H_i near the a-HfO2/1L-WS2 interface, 4.3 Å from interface 1 in a-HfO2, coordinated by 1 Hf and 1 O in the +1 charge state and by 2 Hf in the -1 charge state | HISS (remark: one site in one model; a metastable level in HSE06; its depth differs with its charge; the same calculation in HSE06 missed its lab check) | energy separation from the monolayer WS2 VBM up to the (0/-1) transition level: 0.38 eV